We ran transition-state theory on optB88-vdW//r2SCAN+rVV10 on the reaction O-H* + HfCl4 → O-HfCl3* + HCl at a full inhibitor layer of trimethoxy(propyl)silane (bound by Si(nPr)(OMe)3 + H* → SiC5H13O2* + CH4O; 2.8 per nm²), less one molecule per cell, on amorphous SiO₂ with 4.1 OH per 100 Å² of surface (1.45 nm² cell, gas at 10 Pa) (remark: not checked against measurements; one patch of a glass that a learned potential made; the separated products may be too high; the slab has a lower form; with estimated vibrations) and found that its common logarithm of k_des in s⁻¹ for the volatile product at 250 °C is 12.9.